First-principles data

Within r2SCAN meta-GGA, Bi1 In4 Sn2 [R-3m] is found to have an ε″ (interband, 0.5 eV) of 204, an ε″ (interband, 0.75 eV) of 111, an ε″ (interband, 1 eV) of 66, an ε″ (interband, 1.25 eV) of 50, an ε″ (interband, 1.5 eV) of 37 and an ε″ (interband, 2 eV) of 20.

Within r2SCAN meta-GGA, ZrFeRu2C [P4/mmm] is found to have an ε″ (interband, 3 eV) of 29 and an ε″ (interband, 5 eV) of 10.

Within r2SCAN meta-GGA, Ba2 Ga7 Ge1 [P-4m2] is found to have an ε″ (interband, 3 eV) of 18 and an ε″ (interband, 5 eV) of 5.7.

Within r2SCAN+rVV10, As1 Bi2 Sb1 Sc4 [P2/m] is found to have an ε″ (interband, 0.5 eV) of 9.0, an ε″ (interband, 0.75 eV) of 9.5, an ε″ (interband, 1 eV) of 14, an ε″ (interband, 1.25 eV) of 17, an ε″ (interband, 1.5 eV) of 16 and an ε″ (interband, 2 eV) of 13.

BaMgIrGa2 [P4/mmm] was studied in r2SCAN meta-GGA, where its ε″ (interband, 0.5 eV) equals 5.1, its ε″ (interband, 0.75 eV) equals 6.3, its ε″ (interband, 1 eV) equals 6.0, its ε″ (interband, 1.25 eV) equals 7.7, its ε″ (interband, 1.5 eV) equals 11 and its ε″ (interband, 2 eV) equals 13.

Within r2SCAN meta-GGA, Al1 Ni4 Zn1 Zr2 [P-3m1] is found to have an ε″ (interband, 0.5 eV) of 63, an ε″ (interband, 0.75 eV) of 39, an ε″ (interband, 1 eV) of 23, an ε″ (interband, 1.25 eV) of 20, an ε″ (interband, 1.5 eV) of 20 and an ε″ (interband, 2 eV) of 14.

Within r2SCAN meta-GGA, Co2 Ga1 Mo1 [Fm-3m] is found to have an ε″ (interband, 0.5 eV) of 8.5, an ε″ (interband, 0.75 eV) of 10, an ε″ (interband, 1 eV) of 13, an ε″ (interband, 1.25 eV) of 11, an ε″ (interband, 1.5 eV) of 13 and an ε″ (interband, 2 eV) of 41.

Al1 Ba1 Ca1 Pd1 [R3m] was studied in r2SCAN+rVV10, where its ε″ (interband, 0.5 eV) equals 68, its ε″ (interband, 0.75 eV) equals 40, its ε″ (interband, 1 eV) equals 25, its ε″ (interband, 1.25 eV) equals 24, its ε″ (interband, 1.5 eV) equals 17 and its ε″ (interband, 2 eV) equals 6.6.

Within r2SCAN meta-GGA, Al2 Ir1 Rh1 [Fm-3m] is found to have an ε″ (interband, 0.5 eV) of 23, an ε″ (interband, 0.75 eV) of 27, an ε″ (interband, 1 eV) of 25, an ε″ (interband, 1.25 eV) of 23, an ε″ (interband, 1.5 eV) of 20 and an ε″ (interband, 2 eV) of 15.

Within r2SCAN meta-GGA, Al4 Mg1 [Immm] is found to have an ε″ (interband, 3 eV) of 6.8 and an ε″ (interband, 5 eV) of 1.4.

Cu4 Pr3 Sn4 [Immm] was studied in r2SCAN meta-GGA, where its ε″ (interband, 0.5 eV) equals 29, its ε″ (interband, 0.75 eV) equals 22, its ε″ (interband, 1 eV) equals 19, its ε″ (interband, 1.25 eV) equals 27, its ε″ (interband, 1.5 eV) equals 22 and its ε″ (interband, 2 eV) equals 18.

Within r2SCAN meta-GGA, In1 La1 Pd1 Zn2 [Imm2] is found to have an ε″ (interband, 3 eV) of 10 and an ε″ (interband, 5 eV) of 6.2.

Within r2SCAN meta-GGA, In2 Pd1 Pt9 [P4/mmm] is found to have an ε″ (interband, 3 eV) of 13 and an ε″ (interband, 5 eV) of 5.2.

La1 Sc1 Sn6 [P4/mmm] was studied in r2SCAN meta-GGA, where its ε″ (interband, 3 eV) equals 13 and its ε″ (interband, 5 eV) equals 6.4.

Cu2Au4Zn [I4/mmm] was studied in r2SCAN meta-GGA, where its ε″ (interband, 3 eV) equals 7.0 and its ε″ (interband, 5 eV) equals 4.6.

Al2 Cu1 Ni5 [I4/mmm] was studied in r2SCAN meta-GGA, where its ε″ (interband, 3 eV) equals 9.8 and its ε″ (interband, 5 eV) equals 8.1.

In5 Ir1 Sr1 [P4/mmm] was studied in r2SCAN meta-GGA, where its ε″ (interband, 0.5 eV) equals 28, its ε″ (interband, 0.75 eV) equals 29, its ε″ (interband, 1 eV) equals 36, its ε″ (interband, 1.25 eV) equals 40, its ε″ (interband, 1.5 eV) equals 34 and its ε″ (interband, 2 eV) equals 22.

Mg4 Rh4 Y3 [Immm] was studied in r2SCAN meta-GGA, where its ε″ (interband, 0.5 eV) equals 82, its ε″ (interband, 0.75 eV) equals 55, its ε″ (interband, 1 eV) equals 42, its ε″ (interband, 1.25 eV) equals 31, its ε″ (interband, 1.5 eV) equals 28 and its ε″ (interband, 2 eV) equals 22.

Al5 Nb1 Pd4 [P4/mmm] was studied in r2SCAN meta-GGA, where its ε″ (interband, 3 eV) equals 7.9 and its ε″ (interband, 5 eV) equals 6.1.

Within r2SCAN meta-GGA, As3 Ba2 Pt4 Zn1 [P-4m2] is found to have an ε″ (interband, 0.5 eV) of 43, an ε″ (interband, 0.75 eV) of 20, an ε″ (interband, 1 eV) of 17, an ε″ (interband, 1.25 eV) of 15, an ε″ (interband, 1.5 eV) of 16 and an ε″ (interband, 2 eV) of 14.

Au4 Sn4 Y3 [Immm] was studied in r2SCAN meta-GGA, where its ε″ (interband, 3 eV) equals 20 and its ε″ (interband, 5 eV) equals 6.9.

Within r2SCAN meta-GGA, Sm4Pd10In21 [C2/m] is found to have an ε″ (interband, 3 eV) of 14 and an ε″ (interband, 5 eV) of 6.4.

Mg5NiAu6 [Immm] was studied in r2SCAN meta-GGA, where its ε″ (interband, 3 eV) equals 6.1 and its ε″ (interband, 5 eV) equals 2.8.

Within r2SCAN meta-GGA, Ge1 Rh2 Sb1 [P21/m] is found to have an ε″ (interband, 3 eV) of 14 and an ε″ (interband, 5 eV) of 13.

Ge2 N1 Sc4 [I4/mmm] was studied in r2SCAN meta-GGA, where its ε″ (interband, 3 eV) equals 9.6 and its ε″ (interband, 5 eV) equals 8.5.

Within r2SCAN+rVV10, SrMgSb2 [I4/mmm] is found to have an ε″ (interband, 0.5 eV) of 6.1, an ε″ (interband, 0.75 eV) of 8.4, an ε″ (interband, 1 eV) of 5.8, an ε″ (interband, 1.25 eV) of 2.7, an ε″ (interband, 1.5 eV) of 2.1 and an ε″ (interband, 2 eV) of 2.6.

Within r2SCAN meta-GGA, As1 C1 Hf1 V1 [P-3m1] is found to have an ε″ (interband, 3 eV) of 11 and an ε″ (interband, 5 eV) of 8.9.

Within r2SCAN meta-GGA, Y2ZnC [P63/mmc] is found to have an ε″ (interband, 0.5 eV) of 20, an ε″ (interband, 0.75 eV) of 38, an ε″ (interband, 1 eV) of 35, an ε″ (interband, 1.25 eV) of 17, an ε″ (interband, 1.5 eV) of 12 and an ε″ (interband, 2 eV) of 13.

Au1 La1 [Cmcm] was studied in r2SCAN meta-GGA, where its ε″ (interband, 3 eV) equals 4.9 and its ε″ (interband, 5 eV) equals 6.0.

Within r2SCAN meta-GGA, Cu5 Ni2 Pt1 [I4/mmm] is found to have an ε″ (interband, 0.5 eV) of 114, an ε″ (interband, 0.75 eV) of 58, an ε″ (interband, 1 eV) of 35, an ε″ (interband, 1.25 eV) of 30, an ε″ (interband, 1.5 eV) of 26 and an ε″ (interband, 2 eV) of 17.

Within r2SCAN meta-GGA, RhPd3Pt4 [I4/mmm] is found to have an ε″ (interband, 3 eV) of 12 and an ε″ (interband, 5 eV) of 4.3.

Within r2SCAN meta-GGA, Pt3 Sc1 Zn2 [P4/mmm] is found to have an ε″ (interband, 0.5 eV) of 39, an ε″ (interband, 0.75 eV) of 35, an ε″ (interband, 1 eV) of 32, an ε″ (interband, 1.25 eV) of 41, an ε″ (interband, 1.5 eV) of 34 and an ε″ (interband, 2 eV) of 22.